First-principles data

Mg2ZrPt3 (P4/mmm)
functional: DFT-HSE06
theoretical bandgap energy: 0.0 eV

CoPtNi (Imm2)
functional: DFT-PBEsol
remark: without LO-TO splitting
maximum zone-center phonon frequency (no LO-TO splitting): 236 cm⁻¹